DFT results

When Cu₂ZnSnS₄ (Pmn2₁) is calculated with r²SCAN, the average total dielectric constant (electronic + ionic) is 11.1, the average polar optical phonon energy ħω_po is 36 meV and the mean energy of the phonon modes ⟨Eph⟩ is 24 meV.